crystal  symmetry  theory  DOS within ~0.2 eV of EF [states/eV per atom]
LaPdPb₂  Cmcm  BEEF-vdW  0.493